First-principles data

## BBB(ads) → B2(ads) + B(ads) on Si-terminated NbSi2(10-12)
rev-vdW-DF2 results
remark: the saddle has no imaginary mode on a rigid slab; the surface itself rearranges
B–B distance at the transition state (breaking bond): 2.65 Å
net QTAIM charge on the adsorbate in the transition state: -3.13 e
ZPE difference between transition state and initial state: -0.01 eV

## BBB* → B2* + B* on the Al-terminated θ-CuAl2(001) surface
rev-vdW-DF2 results
remark: the saddle has no imaginary mode on a rigid slab
B–B distance at the transition state (breaking bond): 2.65 Å
net QTAIM charge on the adsorbate in the transition state: -4.72 e
ZPE difference between transition state and initial state: -0.04 eV

## the reaction B2* → 2 B* on Mo(110)
rev-vdW-DF2 results
remark: the saddle has no imaginary mode on a rigid slab
B–B distance at the transition state (breaking bond): 2.58 Å
net QTAIM charge on the adsorbate in the transition state: -1.21 e
ZPE difference between transition state and initial state: -0.06 eV

## B2(a) → 2 B(a), NiSi(111), Ni/Si termination
rev-vdW-DF2 results
remark: the saddle has no imaginary mode on a rigid slab; the barrier may be too low, as DFT didn't follow the whole path
B–B distance at the transition state (breaking bond): 2.50 Å
net QTAIM charge on the adsorbate in the transition state: -2.09 e
ZPE difference between transition state and initial state: -0.02 eV

## BBB* ⟶ B2* + B* at the Si-terminated (011) facet of IrSi (lattice constants b < a < c)
rev-vdW-DF2 results
remark: the saddle has no imaginary mode on a rigid slab
B–B distance at the transition state (breaking bond): 2.42 Å
net QTAIM charge on the adsorbate in the transition state: -0.65 e
ZPE difference between transition state and initial state: -0.03 eV

## the reaction B2* → 2 B* on Si-terminated TaSi2(10-12)
rev-vdW-DF2 results
remark: the surface itself rearranges; a lower path, on which other bonds change too, may exist
B–B distance at the transition state (breaking bond): 2.44 Å
TS imaginary mode frequency with a frozen slab (absolute value): 27 1/cm
net QTAIM charge on the adsorbate in the transition state: -2.32 e
ZPE difference between transition state and initial state: -0.04 eV